Calculations on Ru(c-C(CH2CH3)CCHCHCH)* → Ru* + c-C(CH2CH3)CCHCHCH* on Ru(10-15) with rev-vdW-DF2 (remark: this method missed its lab check; no saddle, and the path may rise further) yield a maximum energy along the proposed reaction path, relative to the adsorbed reactant of 0.75 eV. Calculations on the (31-44) twin boundary in WC-type WC with r2SCAN yield a shortest carbon-carbon distance of 1.58 Å, a min. C-W interatomic distance, d_min of 2.11 Å and a shortest tungsten-tungsten distance of 2.56 Å. Calculations on Mo(110) with Si in a quarter of its top layer with RPBE (remark: the added element's arrangement is assumed) yield a work function φ of 4.28 eV. With HSE06, we obtain for the O-O pair (O_i–O_i) in 4H-SiC (in its lowest form at each charge) (remark: not checked against measurements) an Ω_rel for q = -2 with EF at the valence-band maximum of 17.2 Å³, a defect relaxation volume in charge state -2 at EF = E_CBM of 16.5 Å³, a rate of change of the formation energy with equibiaxial tensile strain in (001), charge -2, Fermi level at the top of the valence band of -476 meV/%, a minimum ∂E_form/∂ε over orientations, uniaxial tension along [100] with lateral relaxation, charge state -2, Fermi level at Ev of -250 meV/% and a maximum strain derivative of the defect formation energy over orientations, uniaxial tension along [100], charge state -2, Fermi level at the VBM of -65 meV/%. Calculations on a C atom (bonded to 3 H and C; one of 3 alike) of intact adsorbed tBuCOOH on dried amorphous SiO2 substrate with exposed, strained silicon sites and 1.4 × 10¹⁴ free OH groups per cm² (coverage 0.69 per nm²) with PBEsol ΔSCF on r²SCAN+rVV10 geometries (remark: its lab check passed, but had no case like this; one small patch, and a learned potential made the glass; the surface is metastable, as it has a lower form; at best metastable, as a reacted form is lower) yield a C 1s binding energy (referenced to the vacuum level of the adsorbate-free surface, calibrated to one measured line) of 291.16 eV. Calculations on a Ga atom (bonded to 4 O; 3.28 Å from the defect) at an O vacancy holding one H (charge +1; as H on metal; the missing O was bonded to 3 Ga; nearest metals Ga at 1.8 Å, Ga at 1.8 Å, Ga at 2.6 Å, Ga at 3.1 Å and Ga at 3.4 Å) in Ga2O3 with an amorphous structure with r2SCAN (remark: not checked against measurements; a learned potential made the glass; without the cell's charged background, about 0.2 eV higher per unit of positive charge; with the core hole its sign may differ) yield a Ga 1s binding energy shift without final-state effects, relative to the Ga average in the defect-free film of 0.03 eV and an initial-state Ga 1s core-level shift (CLS) from the same atom's binding energy in the pristine structure of 0.13 eV. Calculations on the etch reaction AlF3(s) + 3 H2(g) → AlH3(g) + 3 HF(g) of periodic bulk crystal of AlF3 (R-3c) with rev-vdW-DF2//r²SCAN+rVV10 (remark: only r2SCAN+rVV10 has a lab check's verdict) yield an overall reaction energy, normalised to the number of atoms removed of 7.94 eV. With scalar-relativistic r²SCAN, we obtain for the selenium–strontium neutral-atom pair in isolation (lowest electronic state found, spin-unrestricted) an expectation value of S² at a separation of 2.2 Å of 0.00 and an expectation value of S² at a separation of 2.4 Å of 0.00. Calculations on an O atom (bonded to 1 In, 1 Ga and 1 Zn; to 1 In, 1 Ga and 2 Zn without the defect; 2.65 Å from the defect) at interstitial H (charge +1; as a hydroxyl; nearest metals Zn at 2.5 Å, In at 2.6 Å, Zn at 2.6 Å, Ga at 2.7 Å and Zn at 2.9 Å) in amorphous InGaZnO4 of low density (5.53 g/cm³) with HSE06 on r²SCAN geometries (remark: such values missed their lab check; a learned potential made the glass; the structure isn't a minimum in HSE06; includes a lasting rearrangement of the glass) yield a ¹⁷O quadrupole coupling constant (C_Q) of 5.62 MHz. Calculations on the etch step *InF4 + *O + HF(g) + HF(g) → *InF4-F + *O-H + HF(g) (HF splitting its H-F bond over InF4 and O, with a second HF as the proton's relay) on F-covered bixbyite In2O3(111) with 10.1 F atoms per nm² (1.78 nm² cell) with r²SCAN+rVV10 (remark: not checked against measurements; other bonds change too; the surface has many forms, and lower ones may exist) yield an E_ads of both molecules together before reaction (negative if bound) of -2.22 eV. With LAK on r²SCAN geometries, we obtain for a Zn atom (bonded to 4 O; 2.57 Å from the defect) at interstitial H (charge -1; as a hydroxyl; nearest metals In at 2.3 Å, Zn at 2.4 Å, Zn at 2.5 Å, Zn at 2.5 Å and Zn at 2.6 Å) in In-Zn-O in the amorphous phase (In:Zn at. ratio 1:5) (remark: such values missed their lab check; a learned potential made the glass; metals trap two of the electrons, and in HSE06 such forms are almost never as stable as charge +1) a nuclear quadrupole coupling constant C_Q of ⁶⁷Zn of -20.9 MHz. With optB88-vdW//rev-vdW-DF2, we obtain for Co(CH2CHCH2)* → Co(CH2CHCH)* + H* on Si-precovered Co/Si-terminated CoSi(100) (15.4 Si/nm²) (1.17 nm² cell) (remark: this method puts whole depositions too far uphill; the surface itself rearranges; the layer rearranges into a higher form than its reference, and a lower one may exist) a ΔE_rxn (species adsorbed separately) of 0.16 eV.